* rocksalt magnesium oxide, substitutional Mn impurity at the Mg site (Mn_{Mg}), neutral, 5 unpaired electrons, 1e20 defects/cm³: PBEsol (partly with r2SCAN force constants) + T-matrix and Boltzmann transport (remark: the same calculation in r2SCAN missed its lab check; leaves out scattering by the defect's spin or reorientation) phonon thermal conductivity at 300 K with the defect's mass mismatch but unchanged force constants 47.3 W m⁻¹ K⁻¹, lattice thermal conductivity at 300 K with defect scattering from force-constant changes only 52.1 W m⁻¹ K⁻¹
* isolated neutral P–Xe atom pair, lowest electronic state found, classical scattering by the repulsive part of the potential, by centre-of-mass energy: scalar-relativistic CCSD(T) (remark: not checked against measurements) transport cross section at 100 eV 4.74 Å², transport cross section at 300 eV 2.72 Å², transport cross section at 1000 eV 1.34 Å²
* monoclinic zirconium dioxide (P2₁/c), substitutional Ta impurity at the Zr site adjacent to a substitutional C impurity at the O site (Ta_{Zr}–C_{O}), charge -1, at a 4-fold site of O, C1 symmetry, local vibrational mode: the only one, mainly a stretch of Ta-C: RPBE at r2SCAN's lattice (remark: its lab check passed, but had no case like this) harm. freq. 873 cm⁻¹
* 0.25 ML O(hcp)/Ru(0001)-(2×2), surface Ru atom (bonded to H, O and 9 Ru; 1.1 Å below the adsorbate-free surface's top heavy atom; one of 3 alike) beside reacted HCl (split into Cl (on Ru) and H (on Ru)), coverage 0.99 per nm²: r2SCAN+rVV10 (remark: other products may be lower) Ru-H bond distance 1.89 angstrom, Ru-O bond distance 2.00 angstrom, shortest Ru–Ru bond length 2.56 angstrom, longest Ru–Ru bond length 2.85 angstrom
* SiHOC(CH₃)(CHC(CH₃)(O))* → SiOC(CH₃)(CHC(CH₃)(O))* + H* on Ni/Si-terminated NiSi(111): r2SCAN+rVV10//rev-vdW-DF2 (remark: the same calculation in rev-vdW-DF2 missed its lab check; the saddle has no imaginary mode on a rigid slab; the saddle is mainly another motion than the bond's breaking) forward activation barrier from the adsorbed reactant 0.40 eV
* amorphous InGaZnO₄ (a-InGaZnO₄), O atom (bonded to 1 In and 2 Ga; 2.58 Å from the defect) at interstitial H (charge +1; as a hydroxyl; nearest metals Ga at 2.4 Å, Ga at 2.7 Å, Zn at 2.7 Å, Ga at 2.8 Å and Ga at 3.2 Å): r²SCAN (remark: such values missed their lab check; a learned potential made the glass; includes a lasting rearrangement of the glass) oxygen-17 quadrupolar coupling C_Q 4.86 MHz, quadrupolar asymmetry 0.12
* GaN in the flat-layer P6_3/mmc-type hexagonal structure (planarity imposed), 25% of cation sites occupied by B, stress-free, one quasi-random Ga36B12N48 cell: HSE06 on r2SCAN+rVV10 geometries (remark: not checked against measurements) ΔE vs. wurtzite (B4) 330.9 meV per formula unit
* RuSi (ruthenium monosilicide) (Pm3̄m), boron trapped by the ruthenium vacancy, B next to 2 Si and 4 Ru, host Si displaced off the lattice sites: r²SCAN (remark: rough, from a coarse k-mesh) relaxation volume 4.4 Å3
* amorphous SiO2 with 4.1 OH per nm², reaction O-H* + Hf(NMe2)4 → O-Hf(NMe2)3* + HNMe2 (Hf(NMe2)4 = tetrakis(dimethylamido)hafnium) at a full inhibitor layer of butyl(dimethylamino)dimethylsilane (bound by SiMe2(nBu)(NMe2) + H* → SiC6H15* + C2H7N; 2.1 per nm²), less one molecule per cell,, 1.45 nm² cell, gas at 10 Pa: transition-state theory on rev-vdW-DF2//r2SCAN+rVV10 (remark: not checked against measurements; from a constrained structure, not a true saddle; one patch of a glass that a learned potential made; the slab has a lower form; with estimated vibrations) log10 of the net rate per site in s⁻¹ at 150 °C, for this reaction in the absence of competing ones 3.9, log10 of the net rate per site in s⁻¹ at 250 °C, for this reaction in the absence of competing ones 2.4, log10 of the net rate per site in s⁻¹ at 350 °C, for this reaction in the absence of competing ones 1.2
* SiH4 adsorbed on bare β-Si3N4(10-10), coverage 0.76 per nm², reacted: split into SiH3 (on N) and H (on Si), 1 Si-H bond opened: HSE06-D3//r2SCAN+rVV10 (remark: not checked against measurements; other products may be lower) reactive chemisorption energy, gas-phase reference (negative = exothermic) -3.82 eV
* fcc iridium, vacancy-assisted diffusion of substitutional Nb on Ir sites, path: the lowest for long-range travel: GGA-PBEsol (remark: a rival form or path lies close; this method missed its lab check) volume of migration, defined as +∂Em/∂p 3.2 Å3, biaxial strain sensitivity of the activation energy for migration, (111) plane, tension positive, signed minimum over orientations -166 meV/%, rate of change of the diffusion barrier with equibiaxial tensile strain in the (111) plane, highest value over orientations -64 meV/%, lower limit over orientations of the slope of hopping barrier versus tensile strain, uniaxial loading along [100] -205 meV/%, largest (most positive) strain coefficient of the migration energy among orientations, under uniaxial tension along [100] 77 meV/%
* gaseous AlMe2, name: dimethylaluminium: binary-encounter-Bethe (BEB) theory on Hartree-Fock orbitals with an ωB97M-V threshold (remark: not checked against measurements) ⟨σ_ion v⟩ for Maxwellian electrons at kT_e = 2 eV 9.1e-16 m³/s, ⟨σ_ion v⟩ for Maxwellian electrons at kT_e = 3 eV 4.4e-15 m³/s, ⟨σ_ion v⟩ for Maxwellian electrons at kT_e = 5 eV 2e-14 m³/s, ⟨σ_ion v⟩ for Maxwellian electrons at kT_e = 10 eV 8.3e-14 m³/s
* monoclinic hafnia (P2₁/c), H interstitial adjacent to a vacant Hf site (Hᵢ–Vac_{Hf}), charge -1, atom: O with 1 H at 0.97 Å and 2 Hf at 2.07 to 2.14 Å, 1.0 Å from the defect: r2SCAN ΔSCF (remark: such values missed their lab check) O 1s BE shift referenced to the same crystallographic site in the pristine host 1.28 eV, O 1s core-level shift with respect to the site-averaged pristine bulk value 1.04 eV, initial-state contribution to the O 1s core-level shift relative to the same site in the perfect crystal 0.56 eV, final-state relaxation contribution to the O 1s BE shift from the perfect-lattice value at the same site 0.72 eV
* 2-atom Rh nanocluster on bare Si-Co-Si-terminated CoSi₂(111), lowest form found, including any reaction with the surface: RPBE (remark: the same calculation in r2SCAN+rVV10 missed its lab check; it reacts with the surface, and a lower structure may well be missing) energy per atom to break the cluster up completely into isolated adatoms on the surface -0.56 eV, per-atom energy with the bulk metal as zero -0.30 eV, mean adsorption energy per atom relative to free atoms (positive = exothermic) 5.29 eV
* AlMe2Cl adsorbed on amorphous Al2O3 with 7.2 OH per nm², coverage 0.90 per nm², intact: RPBE-D3//r2SCAN+rVV10 (remark: not checked against measurements; one small patch, and a learned potential made the glass; counts from the monomer, though the vapour can be largely dimers; the surface is metastable, as it has a lower form; a bond of the surface opens) Ead (negative values indicate attraction to the surface) -1.88 eV
* gas-phase dissociation NHSiMe3⁻ → (CH3)2SiNH + CH3⁻, parent molecule: trimethylsilylaminyl radical: ωB97M-V//ωB97X-D3(BJ) (remark: not checked against measurements) energy change on dissociation at 0 K 3.54 eV
* reaction 1/2 [RhCl(PF3)2]2(g) + 2 AlI3(g) → RhAl(s) + AlClI2(g) + 2 PF3(g) + 2 I2(g): r2SCAN+rVV10//rev-vdW-DF2 (remark: this method missed its lab check, putting depositions too far uphill) reaction energy from total electronic energies 2.26 eV, ΔrG at 200 °C, pi = 1 bar for every gas 0.39 eV, ΔrG at 300 °C, pi = 1 bar for every gas 0.03 eV, ΔrG at 400 °C, pi = 1 bar for every gas -0.31 eV
* amorphous In₂O₃ (a-In₂O₃), O atom (bonded to 3 In; 3.09 Å from the defect) at interstitial H (charge +1; as a hydroxyl; nearest metals In at 2.6 Å, In at 2.6 Å, In at 2.9 Å, In at 3.0 Å and In at 3.2 Å): r²SCAN (remark: not checked against measurements; a learned potential made the glass; without the cell's charged background, about 0.2 eV higher per unit of positive charge; with the core hole its sign may differ) ΔEB(O 1s, initial state) with respect to the pristine-film O average -0.36 eV, initial-state chemical shift of the O 1s XPS binding energy from the same atom's defect-free value -0.03 eV
* Heusler InZrAu₂, r2SCAN structure: r²SCAN specific Sharvin conductance, (001) plane 0.492 ×10¹⁵ S/m², specific Sharvin conductance, (110) plane 0.508 ×10¹⁵ S/m², specific Sharvin conductance, (111) plane 0.542 ×10¹⁵ S/m²
* gaseous Ca(OH), name: hydroxocalcium: ωB97M-V without VV10//ωB97X-D3(BJ) (remark: not checked against measurements) α_iso (static, electronic) 19.4 Å3
* hexagonal lanthana, vacant La site adjacent to a substitutional N impurity at the O site (Vac_{La}–N_{O}), charge +2, on the O site with 4 La at 2.37 to 2.45 Å, atom: O with 3 La at 2.28 to 2.32 Å, 2.5 Å from the defect: HSE06 ΔSCF on r2SCAN geometries (remark: such values missed their lab check) O 1s BE shift referenced to the same crystallographic site in the pristine host -0.35 eV, O 1s core-level shift with respect to the site-averaged pristine bulk value -0.22 eV
* gas-phase dissociative ionization e⁻ + LaCl3(NCMe) → LaCl3 + MeCN⁺ + 2 e⁻, NCMe: acetonitrile: ωB97M-V//ωB97X-D3(BJ) (remark: not checked against measurements) thermodynamic threshold (T = 0 K) 13.01 eV
* reaction SiOC(CH3)(CHC(CH3)(O))* → acac* + Si* on Co/Si-terminated CoSi(100), acac: acetylacetonate: harmonic transition-state theory on r2SCAN+rVV10//rev-vdW-DF2 (remark: the same calculation in rev-vdW-DF2 missed its lab check on barriers; the slab's lower magnetic state isn't used) log10 of the forward rate constant in s⁻¹ at 200 °C 2.8, log10 of the forward rate constant in s⁻¹ at 300 °C 4.6, log10 of the forward rate constant in s⁻¹ at 400 °C 5.9, log10 of the reverse reaction rate per site in s⁻¹ at unit coverages and 300 °C 4.9
* *SiH₄ → *SiH₃ + *H over Mo(321): harmonic transition-state theory on optB88-vdW//rev-vdW-DF2 (remark: the same calculation in rev-vdW-DF2 missed its lab check on barriers; the path may rise further; it probably has a faster way to split; only an estimate, as no saddle converged; a reactant or product has no intact minimum) log10 of the reverse reaction rate per site in s⁻¹ at unit coverages and 300 °C 3.4